Calculated properties

We ran LAK on r²SCAN geometries on a Ga atom (bonded to 4 O; to 5 O without the defect; 2.21 Å from the defect) at an O vacancy (charge +2; the missing O was bonded to 1 In, 2 Ga and 1 Zn; nearest metals Ga at 2.1 Å, Ga at 2.2 Å, In at 2.5 Å, Zn at 2.8 Å and Ga at 3.7 Å) in amorphous InGaZnO4 of low density (5.53 g/cm³) (remark: such values missed their lab check; a learned potential made the glass; the sign means little, as η is near 1) and found that its C_Q (e²qQ/h) of ⁷¹Ga is 14.3 MHz. When a Ga atom (bonded to 5 O at 1.85 to 2.02 Å) in Ga₂O₃ with an amorphous structure (defect-free, quenched sample 3) is calculated with LAK on r²SCAN geometries (remark: such values missed their lab check; a learned potential made the glass), the C_Q (e²qQ/h) of ⁷¹Ga is -19.8 MHz. When a Ga atom (bonded to 4 O; 3.77 Å from the defect) (the higher in coupling of 2 such) at an O vacancy holding one H (charge -1; as H on metal; the missing O was bonded to 1 In and 2 Ga; nearest metals Ga at 1.4 Å, In at 1.9 Å, Ga at 2.1 Å, In at 3.4 Å and Ga at 3.5 Å) in amorphous In-Ga-Zn oxide (In:Ga:Zn = 1:4:1) is calculated with HSE06 on r²SCAN geometries (remark: such values missed their lab check; a learned potential made the glass; metals trap two of the electrons, and in HSE06 such forms are almost never as stable as charge +1), the C_Q (e²qQ/h) of ⁷¹Ga is 26.6 MHz.